| Formula | Space group | System | Method | Result |
|---|---|---|---|---|
| Nb2Fe | I4/mcm, No. 140 | iron-site cobalt, 1 in every 8 substituted | LDA | density of states N(E) averaged over approximately E_F ± 0.4 eV 1.159 states/eV per atom |
| CsMgTlCl6 | P312, No. 149 | chlorine-site sulfur, 1 in every 18 substituted | PBEsol | ΔE_sub 2.68 eV |